DFT results

transition-state theory on HSE06-D3(BJ)//r2SCAN+rVV10 with a CCSD(T) cluster correction run on chlorine-terminated Si(111) surface, reaction GeH4(g) + Cl* → GeH3* + HCl(g) (exchange with a surface group; the two bonds swap partners) at a surface Si atom, 1.15 nm² cell (remark: not checked against measurements) finished: log10 of the pseudo-first-order rate constant (s⁻¹) for reaction of a free site with the gas at 1 Torr and 400 °C = -21.9, log10 of the pseudo-first-order rate constant (s⁻¹) for reaction of a free site with the gas at 1 Torr and 600 °C = -16.1, log10 of the pseudo-first-order rate constant (s⁻¹) for reaction of a free site with the gas at 1 Torr and 800 °C = -12.4, log10 of the pseudo-first-order rate constant (s⁻¹) for reaction of a free site with the gas at 1 Torr and 1000 °C = -9.9